DFT-PBEsol run on La₂OsCuSi₄ (space group Amm2) finished: ΔEf = -0.65 eV/atom
rev-vdW-DF2 run on Sb₃S₄ (space group R3̄m) finished: ΔEf = -0.26 eV/atom
DFT-r2SCAN run on CO₂ (carbon dioxide) (space group C2/m) finished: ΔEf = -0.82 eV/atom
DFT-r2SCAN run on Ba₂C₂Br (space group C2/c) finished: ΔEf = -0.98 eV/atom
DFT-PBEsol run on Mn₂IrRh₂PtAl₂ (space group P4̄m2) finished: ΔEf = -0.63 eV/atom
DFT-r2SCAN run on TaVCo (space group P4/nbm) finished: ΔEf = -0.07 eV/atom
optPBE-vdW run on PdSe₂ (palladium diselenide) (space group Pa3̄) finished: ΔEf = -0.24 eV/atom
r2SCAN-L run on Nb₂NiAl₃ (space group P6₃/mmc) (remark: doubtful: it includes the strain energy of another functional's geometry) finished: ΔEf = -0.57 eV/atom
DFT-r2SCAN run on Ru₄Ag₂CuNi₅ (space group Cm), ordered, space group Cm, 44% unlike pairs finished: ΔEf = 0.37 eV/atom
DFT-PBEsol run on CoMo₂Si₂ (space group C2/m) finished: ΔEf = -0.41 eV/atom
DFT-r2SCAN run on GeSi3 (space group Pmmn) finished: ΔEf = 0.01 eV/atom
DFT-PBEsol run on Cu3AgPd5 (space group I-4m2) finished: ΔEf = 0.30 eV/atom